First-principles data

NaAgFe2O4 [P-3m1], (01-12) surface; learned potential, on a structure that it relaxed and DFT didn't; O adsorption energy from a machine-learned potential (structure relaxed with the same potential) 3.26 eV; energy of adsorption of OH from a machine-learning force field (MLFF) at the MLFF-relaxed geometry 1.14 eV; energy of adsorption of OOH from a machine-learning force field (MLFF) at the MLFF-relaxed geometry 4.50 eV